r2SCAN+rVV10 run on Mo2N(001) (I41/amd) on an OsAs2(101) (Pnnm) substrate finished: d_min (film–substrate) = 2.49 Å, interfacial dipole = -1.17 eV
r2SCAN+rVV10 run on Ag(111) (Fm-3m) on a LuIr2(111) (Fd-3m) substrate finished: W_sep = 2.70 J m-2, d_min (film–substrate) = 2.68 Å, interfacial contact potential = 0.44 eV
r2SCAN+rVV10 with HSE06 band edges run on C2221 Y3TaO7(100) on F-43m ScNiSb(110) finished: ΔEv (Y3TaO7 relative to ScNiSb) = -3.85 eV, ΔEc (Y3TaO7 relative to ScNiSb) = 0.86 eV
r2SCAN with HSE06 band edges run on Tl on CdS(000-1) (remark: this method failed a lab check: a barrier's change between two contacts on one III–V crystal; this method failed a lab check: a barrier's change between two nitrides or other such compounds on Si or Ge) finished: Schottky barrier to the conduction band = 0.74 eV, Schottky barrier to the valence band = 1.42 eV